DFT results

Within r2SCAN meta-GGA, LiP₅ [Pna2₁, #33] is found to have a static dielectric constant of 14.1.
Within r²SCAN and r²SCAN+rVV10, Pd₃As₂S₈ [P-3m1, #164] is found to have a static dielectric constant of 8.3.
Within r2SCAN meta-GGA, ZrPtSn [F-43m] is found to have a static dielectric constant of 19.7.
TiCaN₂ [P4/nmm, #129] was studied in r2SCAN meta-GGA, where its static dielectric constant equals 28.4.
Within r²SCAN and r²SCAN+rVV10, BiAgP₂S₆ [P-1, #2] is found to have a static dielectric constant of 24.5.
Sn₂Mg₆Si [Immm, #71] was studied in r2SCAN meta-GGA, where its static dielectric constant equals 21.6.
WZrBaO₆ [P-31c, #163] was studied in r2SCAN meta-GGA, where its static dielectric constant equals 17.5.
V₂Te₂O₉ [Fdd2, #43] was studied in r2SCAN meta-GGA, where its static dielectric constant equals 20.2.
Within r2SCAN meta-GGA, Al₅C₃N [P6₃mc, #186] is found to have a static dielectric constant of 14.0.
ThB4O8 [C2/c] was studied in r2SCAN meta-GGA, where its static dielectric constant equals 13.0.
Within r2SCAN meta-GGA, Al₂Si₂O₇ [C2/m, #12] is found to have a static dielectric constant of 12.1.
Within r2SCAN meta-GGA, SrMgAsF [P4/nmm] is found to have a static dielectric constant of 14.1.
Within r2SCAN meta-GGA, lithium thioantimonite (Li₃SbS₃) [Pna2₁, #33] is found to have a static dielectric constant of 11.5.
Within r2SCAN meta-GGA, CaAlO₄B [Ccc2, #37] is found to have a static dielectric constant of 6.5.
MnIn(BO3)2 [P-1] was studied in r²SCAN+U and HSE06, where its static dielectric constant equals 9.6.
Within r²SCAN+U and HSE06, K₂Co(H₂P₂O₇)₂·2H₂O [P-1, #2] is found to have a static dielectric constant of 5.5.
NaDySe2 [R-3m] was studied in r²SCAN and r²SCAN+rVV10, where its static dielectric constant equals 13.0.
In₃CuSe₅ [P1, #1] was studied in r²SCAN and r²SCAN+rVV10, where its static dielectric constant equals 11.8.
ordered Ba₀.₂₅Sr₀.₇₅F₂ [Pm-3m, #221] was studied in r2SCAN meta-GGA, where its static dielectric constant equals 7.0.
Within r2SCAN meta-GGA, ordered Ba₀.₅Ca₀.₅AgP [P-3m1, #164] is found to have a static dielectric constant of 28.5.
Within r²SCAN+rVV10 and HSE06, Fe₂Ba₄S₄I₅ [I4/m, #87] is found to have a static dielectric constant of 10.0.
ordered W₀.₅Mo₀.₅S₂ [Amm2, #38] was studied in r²SCAN and r²SCAN+rVV10, where its static dielectric constant equals 11.0.
Within r²SCAN and HSE06, Li3RuO4 [P2/c] is found to have a static dielectric constant of 19.6.
Within r²SCAN+U and HSE06, V₂Si₂O₇ [P-1, #2] is found to have a static dielectric constant of 9.4.